Crystal; System; Method; ¹⁷O isotropic hyperfine coupling constant [MHz]; Electron–nuclear dipolar coupling constant T for ¹⁷O (A∥ = A_iso + 2T) [MHz]; ¹⁷O C_Q [MHz]; Site spin magnetisation (Voronoi-cell integration) [electrons]
MgO; Sc–Ti complex (Sc_Mg–Ti_Mg), charge +1, spin 1, about C2v symmetry, nucleus: O with 1 Sc at 2.13 Å and 5 Mg at 2.13 Å, 4.65 Å from the atom with the most spin, mean of 2 alike; PBEsol on HSE06 geometries; 0.21; -0.46; -0.24; 0.009